First-principles data

When SrMg₈Al₄ intermetallic (space group No. 139) is calculated with r2SCAN meta-GGA, the aluminum 3p occupation number per atom is 3.3 and the barycentre of the filled part of the Al 3p band referenced to the Fermi energy is -2.85 eV. We ran r2SCAN meta-GGA on the 99Ru Mössbauer spectrum of RuSeS (space group Fdd2) and found that its isomer shift (IS) at the Ru site relative to Ru metal is -0.48 mm/s, its quadrupole coupling eQV_zz at the Ru site is -0.40 mm/s, its ruthenium electric field gradient (Vzz) is -5.18 ×10²¹ V/m² and its EFG asymmetry parameter η at the Ru site is 0.91.